* lithium niobate-type MgTiO3: HSE06 calculated widest gap near the Fermi level 5.175 eV, calculated gap between filled and empty levels 5.175 eV [observed: MgTiO3 (R-3): band gap = 3.7 eV (298 K)]
* Cs2Rb2OBr2 in I4/mmm, S substituting for O, 1 in 5: DD-PBE0 calculated widest gap near the Fermi level 3.683 eV, calculated gap between filled and empty levels 3.683 eV